Simulation summary

With PBEsol ΔSCF on r2SCAN+rVV10 geometries, we obtain for a surface Hf atom (bonded to 6 O, and to O of the adsorbate; 1.6 Å below the adsorbate-free surface's top heavy atom) beside reacted atomic O (turned into H2NO (with NH2 from the slab, on Hf)) on aminated m-HfO₂(001) (3.8 μ-NH₂ nm⁻², 3.8 μ-OH nm⁻²) (areal coverage of 0.95 per square nanometer) (remark: its lab check passed, but had no case like this; the surface is metastable, as it has a lower form; its calibration, in a metal, may not carry over; other products may be lower; less sure for a transition metal in a compound) an EB(Hf 4f7/2) (adsorbate-free surface E_vac = 0, calibrated to one experimental line) of 20.40 eV.